First-principles data

VLiTe₂ (#164) was studied in r2SCAN, where its cell volume per atom equals 22.0 Å^3/atom.

Within HSE06, half-Heusler TiPtGe (F-43m) (+1.2% biaxial strain in the (110) plane) is found to have a calculated minimum direct energy gap of 2.450 eV, a reciprocal of the direction-averaged inverse hole effective mass of 0.595 mₑ, a ΔE vs. the undeformed cell of 4.592 meV/atom and an average in-plane stress (σxx + σyy)/2 (tensile > 0) of 3.457 GPa.

Au2InSb (P-1) was studied in PET-OMat-S (machine-learned potential), where its bulk modulus equals 66 GPa.

CrLaCl₂F₄ (#139) (AFM stacking of FM (110) layers) was studied in HSE06, where its net spin moment equals 0.00 μB/atom.

InScY₆N₈ (#10) was studied in HSE06, where its calculated energy gap equals 1.47 eV.

Ni₃BaSi (#129) was studied in PBEsol (remark: without LO-TO splitting), where its top zone-centre optical mode equals 355 cm-1.

NiLa₄O₈ (#65) was studied in HSE06, where its calculated minimum direct energy gap equals 2.121 eV.

Ni₂CuSn₃ (#167) was studied in MS2 (remark: doubtful: it includes the strain energy of another functional's geometry), where its formation energy per atom equals -0.24 eV/atom.

Within HSE12, Mn₈CaSrAs₄ (#10) (remark: doubtful: the result may owe much to the strain of another method's geometry) is found to have an electronic density of states near the Fermi level (within about 0.4 eV) of 0.246 states/eV per atom, a near-EF spin polarization of -47.26 % and a largest local spin magnetic moment μ_spin of 4.161 Bohr magnetons.

Within vdW-DF-cx, Zn₃MgTe₄ (#115) is found to have a cell volume per atom of 29.6 Å^3/atom.

GaHgCl₄ (#2) (-1.2% uniaxial strain parallel to [100]) was studied in DD-PBE0, where its calculated energy gap equals 5.03 eV.

Within PBEsol, Fe5MnNi6 (Immm) is found to have a cell volume per atom of 10.8 Å^3/atom.